Si(100)-(2×1):H with one H per dimer atom, reaction Si-H* + Si3H8 → Si-SiH3* + SiH3(SiH3), 1.18 nm² cell, gas at 10 Pa / transition-state theory on ωB97M-V//r²SCAN+rVV10 (remark: r2SCAN+rVV10 missed its lab check on sticking probabilities) / Arrhenius parameter Ea for the rate constant from the adsorbed state at 250 °C 2.61 eV / log k (base 10, k in s⁻¹) for the surface reaction from the adsorbed state at 250 °C -12.5 / log10 of the reverse rate constant in s⁻¹ at 250 °C -12.9 / log10 of the reaction probability at 250 °C -24.5
OH-terminated amorphous Al2O3 (7.2 OH nm⁻²), reaction O-H* + SiMe3(NEt2) → O-SiMe3* + HNEt2 (SiMe3(NEt2) = (diethylamino)trimethylsilane), 1.11 nm² cell, gas at 10 Pa / transition-state theory on r²SCAN+rVV10 (remark: this method missed its lab check on sticking probabilities; one patch of a glass that a learned potential made; the slab has a lower form) / Arrhenius parameter Ea for the rate constant from the adsorbed state at 250 °C 0.96 eV / log₁₀ of the Arrhenius prefactor for the surface reaction starting from the adsorbed state, in s⁻¹, at 250 °C 11.1 / log k (base 10, k in s⁻¹) for the surface reaction from the adsorbed state at 250 °C 1.8 / log10 of the reverse rate constant in s⁻¹ at 250 °C -2.4 / log10 of the reaction probability at 250 °C -7.4
monoclinic ZrO2(-111), hydroxylated (4.5 bridging OH per nm²), reaction C2H3O2* + H2O → AcOH + OH* at a full inhibitor layer of acetic acid (bound by AcOH + OH* → C2H3O2* + H2O; 4.5 per nm²), 1.33 nm² cell, gas at 10 Pa / transition-state theory on HSE06-D3(BJ)//r²SCAN+rVV10 (remark: r2SCAN+rVV10 missed its lab check on layers' densities and losses; a higher saddle may lie on the way; the saddle may be that of another motion) / Arrhenius parameter Ea for the rate constant from the adsorbed state at 250 °C 1.38 eV / log k (base 10, k in s⁻¹) for the surface reaction from the adsorbed state at 250 °C -0.6 / log10 of the reverse rate constant in s⁻¹ at 250 °C 11.4 / log10 of the reaction probability at 250 °C -8.3
bare TiN(100), reaction [C4H9S]* + MoO2Br2 → Br* + [C4H9S]MoO2Br* at a full inhibitor layer of butanethiol (bound by BuSH → C4H9S* + ½ H2; 5.6 per nm²), less one molecule per cell,, 1.78 nm² cell, gas at 10 Pa / transition-state theory on r²SCAN+rVV10 (remark: not checked against measurements; a higher saddle may lie on the way; from a constrained structure, not a true saddle; its electronic state is in doubt; the reference layer relaxed to a lower form; the top may be a constrained point on the way into the layer; with estimated vibrations) / Arrhenius parameter Ea for the rate constant from the adsorbed state at 400 °C 0.24 eV / log₁₀ of the Arrhenius prefactor for the surface reaction starting from the adsorbed state, in s⁻¹, at 400 °C 12.3 / log k (base 10, k in s⁻¹) for the surface reaction from the adsorbed state at 400 °C 10.5 / log₁₀ of the forward reaction rate per surface site (s⁻¹) at 400 °C, back reaction ignored 0.1
Cu(111) (clean surface), reaction [C4H4N]* + HfCl4 → Cl* + [C4H4N]HfCl3* at a full inhibitor layer of pyrrole (bound by pyrrole → C4H4N* + ½ H2; 4.0 per nm²), 1.48 nm² cell, gas at 10 Pa / transition-state theory on rev-vdW-DF2//r²SCAN+rVV10 (remark: not checked against measurements; an unconfirmed saddle; with estimated vibrations) / Arrhenius parameter Ea for the rate constant from the adsorbed state at 250 °C 0.29 eV / log k (base 10, k in s⁻¹) for the surface reaction from the adsorbed state at 250 °C 10.3 / log10 of the reverse rate constant in s⁻¹ at 250 °C 1.3 / log10 of the reaction probability at 250 °C -0.2
OH-terminated amorphous SiO2 (4.1 OH nm⁻²), reaction [C4H10O2Si]H* + MoCl5 → [C4H10O2Si]MoCl4* + HCl at a full inhibitor layer of butyltrihydroxysilane (bound by Si(nBu)(OH)3 + H* → SiC4H11O2* + H2O; 2.8 per nm²), 1.45 nm² cell, gas at 10 Pa / transition-state theory on rev-vdW-DF2//r²SCAN+rVV10 (remark: not checked against measurements; an unconfirmed saddle; one patch of a glass that a learned potential made; the slab has a lower form; with estimated vibrations) / Arrhenius parameter Ea for the rate constant from the adsorbed state at 400 °C 0.96 eV / log k (base 10, k in s⁻¹) for the surface reaction from the adsorbed state at 400 °C 6.0 / log10 of the reverse rate constant in s⁻¹ at 400 °C 8.6 / log10 of the reaction probability at 400 °C -4.6
Ru(0001) (clean surface), reaction [C4H7O]* + MoCl5 → Cl* + [C4H7O]MoCl4* at a full inhibitor layer of butanal (bound by butanal → C4H7O* + ½ H2; 3.8 per nm²), 1.57 nm² cell, gas at 10 Pa / transition-state theory on rev-vdW-DF2//r²SCAN+rVV10 (remark: not checked against measurements; from a constrained structure, not a true saddle; the adsorbed precursor is ionized, so this holds only at about one per cell; the rate leaves out the wait in a deeper state, so may be far too fast; the top may be a constrained point on the way into the layer; with estimated vibrations) / Arrhenius parameter Ea for the rate constant from the adsorbed state at 400 °C 0.23 eV / log k (base 10, k in s⁻¹) for the surface reaction from the adsorbed state at 400 °C 10.4
OH-terminated amorphous HfO2 (6.7 OH nm⁻²), reaction [C2H3O2]* + HfCp2Cl2 → Cl* + [C2H3O2]Hf(C5H5)2Cl* (HfCp2Cl2 = dichlorobis(cyclopentadienyl)hafnium) at a full inhibitor layer of acetic acid (bound by AcOH + OH* → C2H3O2* + H2O; 6.7 per nm²), 1.19 nm² cell, gas at 10 Pa / transition-state theory on HSE06-D3(BJ)//r²SCAN+rVV10 (remark: not checked against measurements; a higher saddle may lie on the way; an unconfirmed saddle; one patch of a glass that a learned potential made; with estimated vibrations) / Arrhenius parameter Ea for the rate constant from the adsorbed state at 250 °C 1.34 eV / log k (base 10, k in s⁻¹) for the surface reaction from the adsorbed state at 250 °C -1.2 / log₁₀ of the forward reaction rate per surface site (s⁻¹) at 250 °C, back reaction ignored -6.4